DFT results

At the r2SCAN level, Pd2PuSi2 (112) (space group I4/mmm, no. 139) shows an adsorption energy of H by r2SCAN of -0.44 eV, an adsorption energy of CO by r2SCAN of -1.205 eV and an adsorption energy of H less that of CO by r2SCAN of 0.77 eV. At the r2SCAN level, the (001) surface of LiCu2O2 (space group Pnma) (slab: large) shows an adsorption energy of H by r2SCAN of 0.36 eV, an adsorption energy of CH3 by r2SCAN of 1.66 eV and an adsorption energy of H less that of CH3 by r2SCAN of -1.30 eV. According to r2SCAN, Bi2FeY6 (11-20) (space group P-62m, no. 189) has an adsorption energy of H by r2SCAN of -1.26 eV, an adsorption energy of CH3 by r2SCAN of -0.53 eV and an adsorption energy of H less that of CH3 by r2SCAN of -0.72 eV. At the r2SCAN level, GaTa3C2 (10-10) (space group P6_3/mmc, no. 194) shows an adsorption energy of H by r2SCAN of -0.249 eV. According to r2SCAN, Cu3Zr3O (111) (space group Fd-3m, no. 227) has an adsorption energy of H by r2SCAN of -1.077 eV. At the r2SCAN level, RuLiSb (001) (space group P4/nmm, no. 129) shows an adsorption energy of H by r2SCAN of 0.37 eV, an adsorption energy of CH3 by r2SCAN of 1.16 eV and an adsorption energy of H less that of CH3 by r2SCAN of -0.79 eV. According to r2SCAN, Rh4Sc5Ge10 (110) (space group P4/mbm, no. 127) (slab: large) has an adsorption energy of H by r2SCAN of -0.62 eV. At the r2SCAN level, PtMg2Sr (010) (space group Cmcm, no. 63) shows an adsorption energy of H by r2SCAN of -0.48 eV, an adsorption energy of CO by r2SCAN of -1.107 eV and an adsorption energy of H less that of CO by r2SCAN of 0.62 eV. At the r2SCAN level, Ta5GaSn2 (space group I4/mcm) (remark: −0.89 eV on another face) shows an adsorption energy of H by r2SCAN of -1.39 eV. According to r2SCAN, Nb2S (001) (space group C2/m, no. 12) has an adsorption energy of H by r2SCAN of -0.31 eV. At the r2SCAN level, AlFe4Zr (111) (space group F-43m, no. 216) shows an adsorption energy of H by r2SCAN of -0.90 eV, an adsorption energy of S by r2SCAN of -2.66 eV and an adsorption energy of H less that of S by r2SCAN of 1.77 eV. At the r2SCAN level, Zr3N (0001) (space group R-3c, no. 167) (slab: large) shows an adsorption energy of H by r2SCAN of -1.273 eV. According to r2SCAN, Ni4Lu2SiP3 (103) (space group P4mm, no. 99) has an adsorption energy of H by r2SCAN of -0.44 eV, an adsorption energy of S by r2SCAN of -2.468 eV and an adsorption energy of H less that of S by r2SCAN of 2.03 eV. At the r2SCAN level, Pb5Ir2Y4 (100) (space group P2/m, no. 10) shows an adsorption energy of H by r2SCAN of -0.206 eV, an adsorption energy of CO by r2SCAN of -0.85 eV and an adsorption energy of H less that of CO by r2SCAN of 0.64 eV. According to r2SCAN, PdBaGe (110) (space group P2_13, no. 198) has an adsorption energy of H by r2SCAN of -0.39 eV. According to r2SCAN, TlAu4Sc5 (space group P4/mmm, no. 123) (remark: −0.71 eV and −0.73 eV on other faces) has an adsorption energy of H by r2SCAN of -0.931 eV. According to r2SCAN, Mo2Ce2C3 (31-1) (space group C2/m, no. 12) has an adsorption energy of H by r2SCAN of -1.06 eV, an adsorption energy of OH by r2SCAN of -2.232 eV and an adsorption energy of H less that of OH by r2SCAN of 1.18 eV. According to r2SCAN, Fe2SmSiC (112) (space group Cmcm, no. 63) has an adsorption energy of H by r2SCAN of -1.006 eV, an adsorption energy of CO by r2SCAN of -2.43 eV and an adsorption energy of H less that of CO by r2SCAN of 1.42 eV. At the r2SCAN level, GaNi6Si (112) (space group P4/mmm, no. 123) shows an adsorption energy of H by r2SCAN of -0.93 eV, an adsorption energy of S by r2SCAN of -1.99 eV and an adsorption energy of H less that of S by r2SCAN of 1.06 eV. At the r2SCAN level, the (110) surface of CuSbSe (space group Pmn21) shows an adsorption energy of H by r2SCAN of 0.30 eV. At the r2SCAN level, Ti9ScN9 (space group P-1, no. 2) shows an adsorption energy of H by r2SCAN of -0.68 eV, an adsorption energy of OH by r2SCAN of -1.348 eV and an adsorption energy of H less that of OH by r2SCAN of 0.67 eV. At the r2SCAN level, Cu3PbS4 (112) (space group I-42m, no. 121) shows an adsorption energy of H by r2SCAN of -0.77 eV, an adsorption energy of Cl by r2SCAN of -0.15 eV and an adsorption energy of H less that of Cl by r2SCAN of -0.62 eV. At the r2SCAN level, Sc3AsTe2 (01-12) (space group R-3m, no. 166) (slab: large) shows an adsorption energy of H by r2SCAN of -0.51 eV, an adsorption energy of Cl by r2SCAN of -2.61 eV and an adsorption energy of H less that of Cl by r2SCAN of 2.10 eV. At the r2SCAN level, CuCo3LuB (0001) (space group P6/mmm, no. 191) shows an adsorption energy of H by r2SCAN of -0.69 eV, an adsorption energy of S by r2SCAN of -2.51 eV and an adsorption energy of H less that of S by r2SCAN of 1.82 eV.